First-principles data

Crystal & Case & Method & N↑ − N↓ summed over all Ga atoms [electrons] & N↑ − N↓ summed over all O atoms [electrons] & N↑ − N↓ summed over all Rh atoms [electrons] \\
\hline
β-gallium(III) oxide & Rh$_\text{Ga}$, charge +2, spin 1, on the Ga site with 6 O at a mean 2.00 Å, about Cs symmetry & DD-PBE0 on HSE06 geometries & 0.00 & 0.91 & 1.09 \\